Simulation summary

| Compound | Symmetry | Case | Method | Remark | Result |
|---|---|---|---|---|---|
| hydroxylated monoclinic ZrO2(-111) surface (4.5 bridging OH/nm²) | - | N atom (in C3H9NOZr; bonded to 2 C and Zr) of the adsorbed product of the step (O)2Zr(NEtMe)2* + H2O → (O)2Zr(NEtMe)(OH)* + HNEtMe (earlier: Zr(NEtMe)4 binds at O-H and loses NEtMe as HNEtMe, then the grafted group loses NEtMe as HNEtMe to another O-H), coverage = 0.75/nm2 | r²SCAN+rVV10 | the product may have lower forms | d_N-C 1.45 Å; d_N-Zr 2.05 Å; vertical distance above the highest heavy atom of the adsorbate-free surface 2.9 Å |
| 4H-SiC | P63mc | S on C's site next to interstitial N, 4H polytype, charge +1, C1 symmetry | r²SCAN | - | N–C bond length at the defect 1.426 Å; total magnetic moment (spin contribution) 0 μ_B |
| bare (-111) surface of monoclinic HfO2 | - | N atom (in C2H6N; bonded to 2 C, and to Hf of the surface) of the adsorbed product of the step Sn(NMe2)4 → Sn(NMe2)3* + NMe2*, coverage = 0.76/nm2 | r²SCAN+rVV10 | the product may have lower forms | d_N-C 1.45 Å; distance from adsorbate N to the bonded surface Hf atom 2.08 Å; vertical distance above the highest heavy atom of the adsorbate-free surface 1.3 Å |
| bare rutile TiO2(110) | - | N atom (in C6H18HfN3; bonded to 2 C and Hf, and to Ti of the surface; one of 2 alike) of reacted Hf(NMe2)4 (split into C6H18HfN3 (on O and Ti) and C2H6N (on Ti)), coverage 0.87 per nm² | r²SCAN+rVV10 | other products may be lower | d_N-C 1.47 Å; d_N-Hf 2.26 Å; distance from adsorbate N to the bonded surface Ti atom 2.21 Å; vertical distance above the highest heavy atom of the adsorbate-free surface 1.0 Å |
| germanium (100) surface (2×1) whose dimers each carry one hydrogen atom and one OH group, with all the groups on the same side of the row | - | N atom (in C4H13N2Si; bonded to 2 C and Si; accepting an H bond from O) of the adsorbed product of the step O-H* + SiH(NMe2)3 → O-SiH(NMe2)2* + HNMe2, coverage = 0.78/nm2 | r²SCAN+rVV10 | the product may have lower forms | d_N-C 1.46 Å; d_N-Si 1.73 Å; H-to-acceptor distance in the hydrogen bond received from oxygen 1.85 Å; vertical distance above the highest heavy atom of the adsorbate-free surface 1.6 Å |
| alpha-Al2O3 | R-3c | pair made of carbon at the oxygen position and nitrogen at the oxygen position (C_{O}–N_{O}), q = 0, point group C1 | HSE06 at r²SCAN's lattice | - | N–C bond length at the defect 1.538 Å |
| β-Si3N4 (0001) facet functionalized with OH at 6.0/nm² and NH at 6.0/nm² | - | N atom (in C8H25N4Zr; bonded to 2 C and Zr; accepting an H bond from O; one of 3 alike) of reacted Zr(NMe2)4 (turned into C8H25N4Zr (with H from the slab, on O)), coverage = 0.67/nm2 | r²SCAN+rVV10 | the surface is metastable, as it has a lower form; other products may be lower | d_N-C 1.46 Å; d_N-Zr 2.14 Å; H-to-acceptor distance in the hydrogen bond received from oxygen 1.81 Å; vertical distance above the highest heavy atom of the adsorbate-free surface 1.9 Å |